Calculated properties

Crystal; Symmetry; Case; Functional; Remark; Result; experimental value
TaGaCGe; R3m, rhombohedral; on the lattice of GaVCGe; RPBE; -; "D(E) averaged from about 0.2 eV below to about 0.2 eV above E_F 0.381 states/eV per atom; ⟨v_F⟩ 7.089 10⁵ m/s"; -
AlZr3; Pm-3n, cubic; -; PBEsol; -; "D(E) averaged from about 0.2 eV below to about 0.2 eV above E_F 1.104 states/eV per atom; Hill-averaged shear modulus G_H 51.13 GPa; polycrystalline Young's modulus (Hill) 132.1 GPa; elastic constant C11 192.9 GPa; elastic constant C12 62.55 GPa; elastic constant C44 43.43 GPa"; AlZr3 (L1_2, Pm-3m): Young's modulus 135 GPa
PtCuMo6; Pm-3, cubic; -; PW91; -; D(E) averaged from about 0.2 eV below to about 0.2 eV above E_F 0.840 states/eV per atom; -
Sn2Ni3Sb2; C2/m, monoclinic; +2% biaxial strain in the (100) plane; PBEsol; -; "D(E) averaged from about 0.2 eV below to about 0.2 eV above E_F 0.436 states/eV per atom; ΔE vs. the undeformed cell 7.193 meV atom⁻¹; average in-plane stress (σ_xx + σ_yy)/2 (tensile > 0) 3.175 GPa"; -
InSc2BiN4; P4/mmm, tetragonal; -; PBEsol; -; D(E) averaged from about 0.2 eV below to about 0.2 eV above E_F 0.135 states/eV per atom; -
rock-salt zirconium mononitride; Fm-3m, cubic; -; rev-vdW-DF2; -; "D(E) averaged from about 0.2 eV below to about 0.2 eV above E_F 0.339 states/eV per atom; ⟨v_F⟩ 10.05 10⁵ m/s"; -
Al3Co2Sm; P6/mmm, hexagonal; +1% biaxial strain in the (0001) plane; WC; doubtful; "D(E) averaged from about 0.2 eV below to about 0.2 eV above E_F 2.295 states/eV per atom; spin polarisation in the vicinity of the Fermi level 71.97 %"; -
Sn2GeC; P-4m2, tetragonal; at 4 GPa; PBE; -; "D(E) averaged from about 0.2 eV below to about 0.2 eV above E_F 0.172 states/eV per atom; ⟨v_F⟩ 3.861 10⁵ m/s"; -
Ni3Pt3CoFe; P-4m2, tetragonal; -; LDA; -; "D(E) averaged from about 0.2 eV below to about 0.2 eV above E_F 1.379 states/eV per atom; spin polarisation in the vicinity of the Fermi level -56.09 %; max. atomic spin moment m_s 2.795 Bohr magnetons"; -
B2 AlNi; Pm-3m; +4.5% biaxial strain in the (111) plane, other dimensions held; PBEsol; -; "D(E) averaged from about 0.2 eV below to about 0.2 eV above E_F 0.448 states/eV per atom; ⟨v_F⟩ 6.977 10⁵ m/s; ΔE vs. the undeformed cell 56.07 meV atom⁻¹; average in-plane stress (σ_xx + σ_yy)/2 (tensile > 0) 15.47 GPa"; -
NbTeF2; P4/mmm; +1.2% biaxial strain in the (001) plane; LDA; -; "D(E) averaged from about 0.2 eV below to about 0.2 eV above E_F 0.545 states/eV per atom; ⟨v_F⟩ 4.792 10⁵ m/s; ΔE vs. the undeformed cell 4.434 meV atom⁻¹; average in-plane stress (σ_xx + σ_yy)/2 (tensile > 0) 2.938 GPa"; -
Al2GaN2As; P3m1, trigonal; -; LDA; -; D(E) averaged from about 0.2 eV below to about 0.2 eV above E_F 0.179 states/eV per atom; -
PbMg5; R32, rhombohedral; -; PBE; -; D(E) averaged from about 0.2 eV below to about 0.2 eV above E_F 0.435 states/eV per atom; -
AuCoGe2; Pmn2_1, orthorhombic; -4.5% uniaxial strain along [100], other dimensions held; PBEsol; -; D(E) averaged from about 0.2 eV below to about 0.2 eV above E_F 0.390 states/eV per atom; -
delta-hafnium mononitride; -; at 8 GPa; MS2; -; "D(E) averaged from about 0.2 eV below to about 0.2 eV above E_F 0.287 states/eV per atom; ⟨v_F⟩ 11.41 10⁵ m/s"; -
HgPbSe2; P-6m2, hexagonal; -; r2SCAN+rVV10; -; D(E) averaged from about 0.2 eV below to about 0.2 eV above E_F 0.136 states/eV per atom; -